Compound & Symmetry & System & Theory & Remark & Calculated band gap [eV] & experiment \\
\hline
ZnFe$_2$MnN & P4/mmm & - & rMS-RPBEl & - & 0.00 & - \\
PtZrTiS$_6$ & P3m1 & - & HSE06+D3(BJ) & - & 0.60 & - \\
Ni$_5$Ir & Cmmm & (010) plane strained biaxially by -1.5% & hybrid DFT (HSE06) & doubtful: the cell isn't fully relaxed & 0.00 & - \\
W$_3$TaC$_2$N$_2$ & P3m1 & - & hybrid DFT (HSE06) & - & 0.00 & - \\
hcp Cd & P63/mmc & - & AM05+SOC & - & 0.00 & band gap 0 eV (a metal, no gap) \\
ZnCsAs & C2/m & at p = 1 GPa & hybrid DFT (HSE06) & - & 1.82 & - \\
KGaGeS4 & I-4 & on the lattice of KGaSnS4 & r²SCAN+D3(BJ) & - & 3.12 & - \\
ScRbS$_2$O$_8$ & P$\bar{3}$m1 & - & hybrid DFT (HSE06) & - & 6.22 & - \\